{"formula": "rhombohedral MgTiF6", "sg": "#148", "xc": "r²SCAN+U+rVV10, without spin-orbit coupling, at 300 K", "density of states effective mass of holes mdh [m_0]": 25.51}